Simulation summary

Within PET-OMat-S (machine-learned potential), a neutral Cu antisite on the Sc site in ScCu4P2 in P42/mnm (28-atom cell, from the pure elements) is found to have a formation energy of 3.52 eV. A neutral Sn-on-Al antisite in Hf5AlSn2 in C2/c (32-atom cell, from the pure elements) was studied in optB88-vdW (remark: doubtful: it includes the strain energy of another functional's geometry), where its formation energy equals 0.50 eV. Within GGA-PBEsol, a neutral Hf antisite on the Sc site in ScHfN2 in R-3m (28-atom cell, from the pure elements) is found to have a formation energy of 0.51 eV. Within mBEEF, a neutral S antisite on the Bi site in YTl2BiS4 in P2/m (32-atom cell, from the pure elements) (remark: doubtful: it includes the strain energy of another functional's geometry) is found to have a formation energy of 2.76 eV. A neutral interstitial Cu atom in MoZnInF6 in P312 (27-atom cell, from the pure elements) was studied in GGA-PBEsol, where its formation energy equals 3.16 eV. Within HSE, a neutral As antisite on the Ga site (site 2 of 3) in In3Ga3AlAs7 in P1 (28-atom cell, from the pure elements) (remark: doubtful: it includes the strain energy of another functional's geometry) is found to have a formation energy of 2.39 eV. A neutral S vacancy (site 1 of 2) in Y6BiAs2S3 in P-1 (36-atom cell, from the pure elements) was studied in HSE (remark: doubtful: it includes the strain energy of another functional's geometry), where its formation energy equals 4.56 eV. Within SOGGA, a neutral Ni antisite on the Sb site in Sr3Ni4Sb4 in I-42m (33-atom cell, from the pure elements) (remark: doubtful: it includes the strain energy of another functional's geometry) is found to have a formation energy of 2.36 eV. Within optPBE-vdW, a neutral Ga vacancy (8-fold site) in MnCo4Ga3 in Pmmm (32-atom cell, from the pure elements) (remark: doubtful: it includes the strain energy of another functional's geometry) is found to have a formation energy of 2.31 eV. Within r²SCAN, a neutral As vacancy (site 2 of 4) in Ga7P3As4 in R3m (42-atom cell, from the pure elements) is found to have a formation energy of 3.68 eV. Within GGA-PBEsol, a neutral N vacancy (site 1 of 4) in Al3N2As in P3m1 (48-atom cell, from the pure elements) is found to have a formation energy of 3.00 eV. Within LDA, a neutral interstitial C atom in AuAgSb in F-43m (24-atom cell, from the pure elements) (remark: doubtful: it includes the strain energy of another functional's geometry) is found to have a formation energy of 5.28 eV. Within r2SCAN+D3(BJ), a neutral Cu vacancy in Pt5Cu in P4/mmm (24-atom cell, Pt-rich) is found to have a formation energy of 1.35 eV. Within r²SCAN, neutral interstitial Sn in Zn2SnSe4 in P-42m (28-atom cell, from the pure elements) is found to have a formation energy of 2.38 eV. Within r2SCAN+rVV10, a neutral Pt vacancy in Mo2CrPtN in P4/mmm (30-atom cell, from the pure elements) (remark: doubtful: it includes the strain energy of another functional's geometry) is found to have a formation energy of 2.80 eV. Within GGA-PBEsol, a neutral P vacancy in MoCoP in Pnma (24-atom cell, from the pure elements) is found to have a formation energy of 3.72 eV. Within PET-OMAD-S (machine-learned potential), a neutral Si-on-Ge antisite (site 1 of 2) in Ge2Si9C in Cm (48-atom cell, from the pure elements) is found to have a formation energy of -0.19 eV. A neutral Mn-on-Pd antisite (10-fold site) in MnPd5Bi in P4/mmm (28-atom cell, from the pure elements) was studied in SevenNet-0 (machine-learned potential), where its formation energy equals 0.54 eV. Within PET-OMat-S (machine-learned potential), a neutral Ge vacancy (site 4 of 5) in ordered Sn0.375Ge0.625 in Cm (32-atom cell, Ge-rich) is found to have a formation energy of 1.48 eV. Within rVV10, a neutral vacancy (site 3 of 4) in iodine (I) in C2 (24-atom cell, from the pure elements) is found to have a formation energy of 0.79 eV. A neutral Al vacancy (site 1 of 4) in In2Al4AsSb5 in P1 (24-atom cell, from the pure elements) was studied in GGA-PBEsol, where its formation energy equals 2.51 eV. A neutral C interstitial in In9Sn2Bi in P4/mmm (24-atom cell, from the pure elements) was studied in BEEF-vdW (remark: doubtful: it includes the strain energy of another functional's geometry), where its formation energy equals 3.53 eV. Within PET-OMat-S+D3(BJ) (machine-learned potential), a neutral Zr antisite on the Br site in ordered ZrBr1.5Cl1.5 in P-62m (24-atom cell, from the pure elements) is found to have a formation energy of 5.00 eV. Within GGA-PBEsol, neutral interstitial Ge in SnGe13 in P1 (28-atom cell, Sn-rich) (remark: doubtful: this method may have relaxed the cell to another structure than the given one) is found to have a formation energy of 2.98 eV.